DFT results

CuK2IBr6 [I4/mmm, no. 139] by r2SCAN+rVV10 shifted to the HSE06 gap -> n_⊥c (λ = 589 nm) 1.52, refractive index for 589 nm light polarised parallel to the c-axis 2.90
VIn3Mg2S8 [R-3m, no. 166] by r2SCAN shifted to the HSE06 gap -> n_⊥c (λ = 589 nm) 2.48, refractive index for 589 nm light polarised parallel to the c-axis 2.56
PtPTe [Pbcn, no. 60] by r2SCAN+rVV10 shifted to the HSE06 gap -> refractive index n along [100] at λ = 589 nm 4.51, refractive index n_b at 589 nm 4.52, refractive index for 589 nm light polarised parallel to the c-axis 4.58
V2MgCu2O8 [C2/m, no. 12] by r2SCAN shifted to the HSE06 gap -> n (λ = 589 nm, E at 6° to a) 1.98, RI at 589 nm (close to the ab-plane normal) 2.15, refractive index n_b at 589 nm 2.21
BaAgCuSe2 [Cmme] by r2SCAN+rVV10 shifted to the HSE06 gap -> refractive index n along [100] at λ = 589 nm 2.83, refractive index n_b at 589 nm 3.28, refractive index for 589 nm light polarised parallel to the c-axis 2.85
C6H14ClNO5 [P21, no. 4] by r2SCAN+rVV10 shifted to the HSE06 gap -> RI at 589 nm (close to the ab-plane normal) 1.59, n (λ = 589 nm, E at 3° to a) 1.60, refractive index n_b at 589 nm 1.61
AgSrTeF [P4/nmm, no. 129] by r2SCAN shifted to the HSE06 gap -> n_⊥c (λ = 589 nm) 2.71, refractive index for 589 nm light polarised parallel to the c-axis 2.62
CeK3Cl6 [R-3, no. 148] by r2SCAN+U shifted to the HSE06 gap -> n_⊥c (λ = 589 nm) 1.51, refractive index for 589 nm light polarised parallel to the c-axis 1.52
ScPbNaF6 [P-31c, no. 163] by r2SCAN shifted to the HSE06 gap -> n_⊥c (λ = 589 nm) 1.58, refractive index for 589 nm light polarised parallel to the c-axis 1.57
InPbCsBr6 [P312, no. 149] by r2SCAN+rVV10 shifted to the HSE06 gap -> n_⊥c (λ = 589 nm) 1.92, refractive index for 589 nm light polarised parallel to the c-axis 1.87
SnGaBaH [P3m1, no. 156] by r2SCAN shifted to the HSE06 gap -> n_⊥c (λ = 589 nm) 4.90, refractive index for 589 nm light polarised parallel to the c-axis 4.14
CaK2P2O7 [P21/c, no. 14] by r2SCAN shifted to the HSE06 gap -> n(589 nm, E ⊥ ab) 1.56, refractive index n_b at 589 nm 1.58, refractive index n along [100] at λ = 589 nm 1.58
C15H15BrO3 [P21] by r2SCAN+rVV10 shifted to the HSE06 gap -> n (λ = 589 nm, E at 26° to a) 1.63, refractive index n_b at 589 nm 1.74, RI at 589 nm (14° from the c axis) 1.88
RhNbO4 [I41md] by r2SCAN shifted to the HSE06 gap -> n_⊥c (λ = 589 nm) 2.87, refractive index for 589 nm light polarised parallel to the c-axis 2.91
Sr3HfV2O9 [C2] by r2SCAN+U shifted to the HSE06 gap -> n (λ = 589 nm, E at 25° to a) 2.27, refractive index n_b at 589 nm 2.34, RI at 589 nm (26° from the c axis) 2.37
Ca(HSeO4)2·H2O [P21/c, no. 14] by r2SCAN+rVV10 shifted to the HSE06 gap -> refractive index n_b at 589 nm 1.69, RI at 589 nm (20° from the c axis) 1.69, n (λ = 589 nm, E at 18° to a) 1.73